Simulation summary

B3LYP-D4/C-PCM with no outer waters predicts that the aqueous species IrCl₃(H₂O)₃⁺ (octahedral, doublet) has a O-H bond length of the most positive H of 0.977 Å, a zero-point energy of 213.9 kJ/mol and a coordination number of Ir of 6.

B3LYP-D4/C-PCM with no outer waters gives the doubly charged C<sub>2</sub>H<sub>6</sub>O<sub>7</sub>P<sub>2</sub> anion in the aqueous phase (singlet, protonated at alcohol O and phosphoryl O ×2; ligand, in any protonation state: 1-hydroxyethane-1,1-diphosphonate) a O-H bond length of the most positive H of 0.972 Å and a zero-point energy of 276.3 kJ/mol.